First-principles data

MoSiAs (P4/nmm) was studied in PET-OMAD-S (machine-learned potential), where its lowest zone-centre optic mode frequency (negative when imaginary) equals 122.1 1/cm.